chalcopyrite BeSiAs2 (space group #122) by DFT-HSE06 -> volume 19 Å3/atom
Mo4GaGeC2 (space group #187) by PET-OMAD-S (machine-learned potential) -> G_VRH 81.28 GPa, isotropic Young's modulus in the Voigt–Reuss–Hill (VRH) scheme 213.8 GPa, elastic stiffness coefficient c11 267.8 GPa, elastic stiffness coefficient c12 132.3 GPa, elastic stiffness coefficient c13 165.7 GPa, elastic stiffness coefficient c33 280.5 GPa
TaMo2RuGe8 (space group #6), Va(Ge)[0] defect (site 6 of 8), 24-atom cell by DFT-HSE06 -> DOS near EF (about ±0.4 eV) 0.302 states/eV per atom
Y3Ru2Au (space group #123), Cu(Au) defect, 1 in 4 by DFT-r2SCAN -> substitution energy 1.4 eV
Fe4PdNi5 (space group #47) by DFT-r2SCAN -> unit-cell parameter a 2.565 Å, lattice constant b 3.506 Å, lattice parameter c 12.83 Å
Mg3Ir2RhIn3 (space group #189), (10-10) surface, 19.9 Å film by r2SCAN+SOC -> surface energy γ 1.4 J/m²
Sc3Pt2Sn3 (space group P31m), neutral Sc interstitial, 24-atom cell by DFT-r2SCAN -> DOS near EF (about ±0.4 eV) 0.453 states/eV per atom
Ga4AlBAs4Sb2 (space group Cm) by SevenNet-0+D3(BJ) (machine-learned potential) -> formation energy per atom -0.1 eV/atom